DFT results

Q: What does DFT-PBEsol give for La3Zn2Ga2 (C2/m)?
A: The density of states within about 0.2 eV of the Fermi level is 0.723 states/eV per atom.

Q: What does hybrid DFT (HSE06) give for MAX-phase Zr2InN (under biaxial strain of +1.6% in the (0001) plane)?
A: The calculated band gap is 0.0 eV.